compound  system  theory  remark  result
Si(100)-(2×1) with two Cl atoms per dimer, one at each end  O atom (in C2HF3O2; bonded to H and C) of reacted CF3COOH (inserted into a surface Si-Si bond), 0.85 nm⁻² coverage  PBEsol ΔSCF on r2SCAN+rVV10 geometries  other products may be lower  O 1s core-level binding energy (CLBE, from the surface's pre-adsorption vacuum level, aligned to one measured peak) 538.65 eV
(101) surface of α-cristobalite SiO2 with a single-silanol density of 4.9 nm⁻²  surface O atom (bonded to H and Si, and to Ga of the adsorbate; level with the adsorbate-free surface's top heavy atom) beside the adsorbed product of the step Ga-O-H* + HfCl4 → Ga-O-HfCl3* + HCl (earlier: GaMe3 binds at O-H and loses Me as CH4, then H2O replaces the grafted group's Me with OH, releasing CH4 (twice)), 0.61 nm⁻² coverage  PBEsol ΔSCF on r2SCAN+rVV10 geometries  its lab check passed, but had no case like this; the product may have lower forms  O 1s core-level binding energy (CLBE, from the surface's pre-adsorption vacuum level, aligned to one measured peak) 539.81 eV; O 1s binding energy shift relative to the substrate peak 1.87 eV
bare (110)-oriented tungsten surface  O atom (bonded to H and C, and to W of the surface) of intact adsorbed acetic acid, 0.88 nm⁻² coverage  RPBE ΔSCF on r2SCAN+rVV10 geometries  its lab check passed, but had no case like this; at best metastable, as a reacted form is lower  binding energy E_b of the oxygen 1s level with respect to the Fermi energy after calibration to one experimental line 533.34 eV
clean surface of InGaZnO4 in the amorphous phase  surface O atom (bonded to 2 Si of the adsorbate; 0.7 Å above the adsorbate-free surface's top heavy atom) beside reacted Si2H6 (split into H3OSi (with O from the slab, with no bond to the surface) and SiH3 (on O)), 0.86 nm⁻² coverage  HSE06 ΔSCF on r2SCAN+rVV10 geometries  its lab check passed, but had no case like this; one small patch, and a learned potential made the glass; other products may be lower  O 1s core-level binding energy (CLBE, from the surface's pre-adsorption vacuum level, aligned to one measured peak) 537.57 eV; O 1s binding energy shift relative to the substrate peak 1.52 eV